Compound	Space group	System	Functional	FWHM of the defect emission band at 300 K [eV]	Huang-Rhys factor of the defect
CdGa2S4	No. 5	S-site P	the study of a defect (r2SCAN, along one configuration coordinate)	0.42	23.8
Al2Te5Zn2	No. 4	Te-site Sb	the study of a defect (r2SCAN, along one configuration coordinate)	0.32	15.3
Al2BrI2P	No. 122	I-site Te	the study of a defect (r2SCAN, along one configuration coordinate)	0.37	14.3
Bi2Cd3I12	P-31m	Sn on Bi's site	the study of a defect (r2SCAN+rVV10, along one configuration coordinate)	0.36	33.5